A (100)-oriented surface of Ti$_2$Sr$_2$AsSbOF$_2$ (I4mm) (4.0-Å-thick slab) was studied in HISS+SOC (remark: doubtful: this k-mesh is coarse for a metal), where its E$_{vac}$ − E$_{VBM}$ equals 3.71 eV. A (11$\bar{2}$0)-oriented surface of ThNa$_2$F$_6$ (P$\bar{3}$1m) (8.4-Å-thick slab) was studied in GGA-PBEsol, where its E$_{vac}$ − E$_{VBM}$ equals 7.05 eV. A (111) film of Mg8SiSn3 (about 12 Å thick, with Cd for the outermost Mg) was studied in HISS+SOC, where its E$_{vac}$ − E$_{VBM}$ equals 3.90 eV. Within HSE06, a (010)-oriented surface of CdPbOCl$_2$ (P2$_1$/c) (12.0-Å-thick slab) is found to have an E$_{vac}$ − E$_{VBM}$ of 7.84 eV. Within optB88-vdW, a (001)-oriented surface of SrGeN$_2$ (P2$_1$/c) (10.5-Å-thick slab) is found to have an E$_{vac}$ − E$_{VBM}$ of 3.44 eV. Within HISS, a (100)-oriented surface of HgP$_2$ (Pna2$_1$) (9.8-Å-thick slab) is found to have an E$_{vac}$ − E$_{VBM}$ of 5.33 eV. S$_{Se}^{0}$ in a sheet of ordered PtS$_{1.5}$Se$_{0.5}$ (cell size N$_{atoms}$ = 36) was studied in r²SCAN+D3(BJ) (remark: doubtful), where its E$_{vac}$ − E$_{VBM}$ equals 6.39 eV. Within HISS, the (010) surface of Bi2O3 (Pbcn) (7.8 Å film) is found to have an E$_{vac}$ − E$_{VBM}$ of 5.89 eV.